Computed values

## gaseous CrCl2, name: chromium dichloride
ωB97M-V without VV10//ωB97X-D3(BJ) results
remark: not checked against measurements
electronic contribution to the mean static polarizability: 8.85 Å³

## an intermediate of the gas-phase oxidative addition CuCl + SiH4 → CuH(SiH3)Cl, singlet, with both the old and the new bonds
ωB97X-D3(BJ) results
entropy relative to the separated reactants at 298 K and 1 bar: -106.6 J/(mol K)
overall charge on the first reactant's atoms by Hirshfeld (stockholder) partitioning: -0.11 e

## Ar + Y system (two neutral atoms in free space), lowest-energy spin-unrestricted solution found
scalar-relativistic MP2 results
remark: unlike r2SCAN's
number of spin-up minus spin-down electrons with the atoms 1 Å apart: 1
number of spin-up minus spin-down electrons with the atoms 1.1 Å apart: 1
number of spin-up minus spin-down electrons with the atoms 1.2 Å apart: 1

## loss of H⁻ from SiH(OSiH₃) on gas-phase electron attachment to leave neutral Si(OSiH₃)
ωB97M-V//ωB97X-D3(BJ) results
remark: not checked against measurements
thermochemical reaction threshold ΔE(0 K): 2.42 eV

## hydroxylated m-ZrO₂(1̄11) with 4.5 × 10¹⁴ bridging OH/cm², reaction O-[C4H12NSi]* + Hf(NMe2)4 → O-Hf(NMe2)3* + [C4H12NSi]NMe2* (Hf(NMe2)4 = tetrakis(dimethylamido)hafnium) at a full inhibitor layer of bis(dimethylamino)dimethylsilane (bound by SiMe2(NMe2)2 + H* → SiC4H12N* + C2H7N; 2.3 per nm²), A = 1.33 nm², P = 10 Pa
transition-state theory on rev-vdW-DF2//r2SCAN+rVV10 results
remark: not checked against measurements; from a constrained structure, not a true saddle; the reference layer relaxed to a lower form; with estimated vibrations
Arrhenius activation energy for reaction from the adsorbed state (250 °C): 4.09 eV
log10 of the surface reaction rate constant relative to the adsorbed state, k in s⁻¹, T = 250 °C: -32.3
lg of the reactive collision probability at the surface at 250 °C: -47.9

## reaction Ir(Me-amd)* + O* → Ir* + CH3NC(CH3)(O)NCH3* on Ir(111), Me-amd: N,N'-dimethylacetamidinate
harmonic transition-state theory on optB88-vdW//rev-vdW-DF2 results
remark: the same calculation in rev-vdW-DF2 missed its lab check on barriers; the saddle is only one stage's, and another may be higher; DFT didn't follow the whole path
log10(kf/s⁻¹) at 200 °C, per site at unit coverages: -6.0
log10(kf/s⁻¹) at 300 °C, per site at unit coverages: -3.1
log10(kf/s⁻¹) at 400 °C, per site at unit coverages: -1.1
log10 kb (s⁻¹ per site, unit coverages) at 300 °C: 9.1

## gas-phase reaction BiH2(iPr) → BiH3 + propene
CCSD(T)//ωB97M-V results
remark: not checked against measurements
enthalpy of activation at 298 K (one step): 208.9 kJ mol⁻¹

## cobalt disilicide in Fm3̄m, #225, tungsten diffusion via vacancies, substitutional on the Co site, paired with V_Co
PBEsol on r2SCAN geometries results
remark: not checked against measurements; an upper bound; a lower path may be missing; activation energies built on it missed their lab check
Em (3D): 2.44 eV
highest saddle-point energy for solute jumps, relative to the most stable solute–vacancy pair: 1.37 eV

## C₂H₅* → C₂H₄* + H* on Cu(111)
rev-vdW-DF2 results
remark: this method missed its lab check
forward barrier Ea,fwd, referenced to the adsorbed reactant: 0.73 eV

## short-circuited W(110)/HfO₂(001)/W(110) capacitor with a polar Pca2_1 film, 4 cation layers thick, bcc W strained to match the film, single domain with abrupt interfaces, polarization relative to cubic fluorite
r2SCAN+rVV10 results
remark: not checked against measurements
min. principal electrode strain for lattice matching to the film (tensile > 0): -0.1 %
max. principal electrode strain for lattice matching to the film (tensile > 0): 1.7 %

## Sn on Se's site in free-standing monolayer 2H-WSe2
r2SCAN+rVV10 results
remark: a lower bound, as the guest's own compounds aren't counted; not checked against measurements
W-rich formation energy for charge state q = 0, with tin supplied from α-Sn: 2.34 eV
Se-rich formation energy for charge state q = 0, with tin supplied from α-Sn: 3.15 eV

## L10 PdCd, single-crystalline, specularity parameter p = 0, average over crystal orientations
RPBE + a Boltzmann size-effect model results
remark: not checked against measurements; its bulk resistivity comes from a calculation that missed its lab check
thin-film resistivity at 295 K and 5 nm thickness: 15.8 μΩ cm
thin-film resistivity at 295 K and 10 nm thickness: 10.4 μΩ cm
thin-film resistivity at 295 K and 20 nm thickness: 7.39 μΩ cm
thin-film resistivity at 295 K and 50 nm thickness: 5.39 μΩ cm

## gaseous AlCpH, name: (cyclopentadienyl)hydridoaluminium
CCSD(T)//ωB97X-D3(BJ) results
remark: not checked against measurements
IP_vert: 6.43 eV
adiabatic ionisation potential (AIP): 5.35 eV
electron affinity (vertical): 0.33 eV
EA (adiabatic, to the rearranged anion): 1.21 eV
VDE of the rearranged anion: 2.09 eV

## gas-phase dissociative ionization e⁻ + SrMe2 → SrMe + CH3⁺ + 2 e⁻
r2SCAN-D4//ωB97X-D3(BJ) results
remark: not checked against measurements
thermochemical reaction threshold ΔE(0 K): 11.96 eV

## second intermediate in the aqueous cleavage of the Si-O bond of Si(NH2)(OH)2-OSiH3 (a cluster model of silicon oxynitride) by H3PO4, 3 further explicit waters, etchant at 1 mol/L, associative path; at this point: adduct
B3LYP-D4/C-PCM results
d(Si–O) for the bond to the leaving group: 1.870 Å

## amorphous Al2O3 with 7.2 F per nm², surface Al atom (bonded to F and 3 O; 1.6 Å below the adsorbate-free surface's top heavy atom) beside intact adsorbed HCl, coverage 0.90 per nm²
r2SCAN on r2SCAN+rVV10 geometries results
remark: one small patch, and a learned potential made the glass; the surface is metastable, as it has a lower form; a bond of the surface opens
Bader charge on Al in the ground state: 2.49 e
final-state partial charge on Al from Bader analysis, including the charge of the core hole: 2.96 e

## ZrCl4 adsorbed on bare β-Mo2N(001), coverage 0.69 per nm², intact
r2SCAN+rVV10 results
remark: this method missed its lab check; the surface is metastable, as it has a lower form
adsorption energy (negative if bound): -4.34 eV

## gas-phase dissociation InMe(hfac)⁻ → In(hfac)⁻ + CH3, hfac: hexafluoroacetylacetonato
ωB97M-V//ωB97X-D3(BJ) results
remark: not checked against measurements
dissociation energy (T = 0 K): 1.46 eV

## zincblende Al₀.₆₇Sc₀.₃₃N with 6.25% Ti and 2.08% charge-compensating vacancies on the cation sublattice, fully relaxed, single Al₂₈Sc₁₆Ti₃N₄₈ SQS
DFT (LDA) results
remark: not checked against measurements
E − Ewz: 133.1 meV per formula unit

## reduced-density amorphous InGaZnO₄ (ρ = 4.75 g cm⁻³), O atom (bonded to 1 In, 1 Ga and 1 Zn; 2.70 Å from the defect) (the higher in shift of 2 such) at an O vacancy holding one H (charge -1; as H on metal; the missing O was bonded to 1 In and 2 Ga; nearest metals Ga at 1.6 Å, Ga at 1.8 Å, In at 2.3 Å, Zn at 3.2 Å and Zn at 3.2 Å)
DFT-r2SCAN results
remark: not checked against measurements; a learned potential made the glass; metals trap two of the electrons, and in HSE06 such forms are almost never as stable as charge +1; without the cell's charged background, about 0.2 eV higher per unit of positive charge; with the core hole its sign may differ
initial-state O 1s binding energy relative to the average for oxygen in the defect-free film: 0.11 eV
initial-state O 1s core-level binding energy shift relative to the same atom in the defect-free structure: -0.10 eV

## amorphous SiO₂ surface at a coverage of 4.1 OH per nm², C atom (in a molecule with no bond to the surface; bonded to 3 H and C) of intact adsorbed BuNH2, adsorbed at a surface density of 0.69 × 10¹⁴ per cm²
r2SCAN+rVV10 results
remark: one small patch, and a learned potential made the glass; the surface is metastable, as it has a lower form
carbon–hydrogen bond length: 1.09 Å
r(C-C): 1.52 Å
height relative to the topmost heavy atom of the surface before adsorption: -1.3 Å

## H2S adsorbed on bare Si0.5Ge0.5(100), with buckled dimers (p(2×2)), coverage 0.82 per nm², intact
r2SCAN+rVV10 results
remark: one random arrangement of the alloy; at best metastable, as a reacted form is lower in r2SCAN+rVV10
min. d(S–Si), adsorbate S to surface Si: 2.37 Å
largest change in S–H bond distance upon adsorption: 0.040 Å

## TiN(111) bearing a full monolayer of O on the next N sites, one third of them capped with H, vs. amorphous SiO₂ at 4.1 OH/nm², initial uptake of MoCl5 after the inhibitor bis(dimethylamino)dimethylsilane (100 Pa; a layer with a one-molecule gap in each cell wherever it stays), p_precursor = 10 Pa
transition-state theory on rev-vdW-DF2//r2SCAN+rVV10 (no better than guessing on published processes) results
remark: this method missed its lab check on sticking probabilities; first steps on ideal surfaces, not a film's selectivity; one patch of a glass that a learned potential made; the slab has a lower form; this approach missed its lab check on selectivity; uptake on oxidised TiN is rough
lg of the uptake rate on surface-oxidised TiN relative to that on SiO₂, at 250 °C: 6.9

## indium gallium oxide (amorphous, 1 In per 2 Ga), O atom (bonded to 1 In and 2 Ga; to 2 In and 1 Ga without the defect; 2.06 Å from the defect) at an O vacancy (charge 0; the missing O was bonded to 2 In and 2 Ga; nearest metals Ga at 1.8 Å, In at 1.8 Å, Ga at 2.2 Å, In at 2.8 Å and Ga at 3.5 Å)
LAK on r2SCAN geometries results
remark: such values missed their lab check; a learned potential made the glass; includes a lasting rearrangement of the glass
oxygen-17 quadrupolar coupling C_Q: 4.26 MHz

## ZB GaN containing 4.17% magnesium and 4.17% titanium (cation basis), fully relaxed, single Ga₄₄Mg₂Ti₂N₄₈ SQS
HSE06 on r2SCAN+rVV10 geometries results
remark: not checked against measurements
E − Ewz: 30.4 meV per formula unit

## Ru(EtCp)2 adsorbed on TiN(111), with a full layer of O in the places of the next N, and H on one O in three, coverage 0.62 per nm², intact
r2SCAN+rVV10 results
remark: an idealized termination
minimum nonbonded H(ads)···Ti(surf) distance: 2.83 Å
largest change in Ru–C bond distance upon adsorption: 0.031 Å
maximum adsorption-induced C–C bond length change: 0.010 Å

## the gas-phase dissociation TiCl3(OtBu)⁺ → TiCl3 + OtBu⁺ (rearranged)
ωB97M-V//ωB97X-D3(BJ) results
remark: not checked against measurements; the ion is at best metastable
dissociation energy (T = 0 K): -0.17 eV

## the 180° domain wall on (21-30) in wurtzite Al0.833Y0.167N, an IDB* with a kink every 2½ cells, whose step moves those kinks, one random arrangement of 216 sites
r2SCAN+rVV10 results
mean Al bond length in the bulk-like region of a domain: 1.913 Å
mean Y bond length in the bulk-like region of a domain: 2.215 Å
average length of the bonds formed by Al at the domain boundary: 1.908 Å
average length of the bonds formed by Y at the domain boundary: 2.221 Å

## amorphous Si4O5N2, one H2 molecule, at one cell's bottleneck, in a ring of 7 Si, 3 N and 4 O atoms, centred 2.16 Å from the nearest atom of the undisturbed glass, closest contact H to O 2.17 Å, at the transition state
r2SCAN+rVV10 results
remark: a learned potential made the glass; the top is approximate, as no saddle converged
net molecular charge (Bader): -0.01 e
molecular bond distance d_mol: 0.736 Å
maximum displacement magnitude among the glass matrix atoms: 0.17 Å
glass-network distortion energy ΔE_dist: 0.14 eV

## Sr + Mo system (two neutral atoms in free space), Φ = V/VC, with VC the bare-nucleus Coulomb repulsion, lowest electronic state found
scalar-relativistic r2SCAN results
remark: not checked against measurements; the basis may hold a barely bound electron too tightly
Coulomb screening factor for atoms 0.35 Å apart: 0.100

## diamond cubic silicon in Fd3̄m, #227, platinum–arsenic complex (Pt_Si–As_Si), charge -1, spin 1, about C3v symmetry, nucleus: As with 3 Si at 2.37 Å and 1 Pt at 2.42 Å, part of the defect, 2.42 Å from the atom with the most spin
DD-PBE0 on HSE06 geometries results
remark: the ground state is unsure; sensitive to the k-mesh
⁷⁵As nuclear quadrupole coupling constant: -111 MHz
spin density integrated over the atom's Voronoi cell: 0.033 electrons

## the gas-phase dissociation SeO → Se + O
B2GP-PLYP-D3(BJ)//ωB97X-D3(BJ) results
remark: not checked against measurements
D_0: 4.34 eV